* CoMoSi(110) surface in F$\bar{4}$3m, cubic, 3.9 Å thick film: PBEsol (remark: doubtful: it includes the strain energy of another functional's geometry) surface energy 2.4 J/m2
* Ag2ZnSiSe4 in I-4, (100) surface, 9.0 Å film: MACE-MPA-0 (machine-learned potential) surface energy 0.4 J/m2